Task: estimate the transition-state theory on rev-vdW-DF2//r2SCAN+rVV10 result for the reaction Ti(NMe2)4 → Ti(NMe2)3* + NMe2* (dissociative adsorption) on bare Cu(111) (0.88 nm² cell) (remark: r2SCAN+rVV10 missed its lab check on barriers; crowded by its periodic images).
Answer: lg(k/s⁻¹), adsorbed state → TS, at 100 °C 3.6, lg(k/s⁻¹), adsorbed state → TS, at 200 °C 5.5, lg(k/s⁻¹), adsorbed state → TS, at 300 °C 6.7 and lg(k/s⁻¹), adsorbed state → TS, at 400 °C 7.6

Q: What does r²SCAN give for the Ru_Ta defect in Ta4N3 (I4/mmm) (ordered alloy, lowest-energy inequivalent site) (remark: not checked against measurements)?
A: The heat of solution of ruthenium (references: bulk Ru and bulk Ta) is 2.28 eV.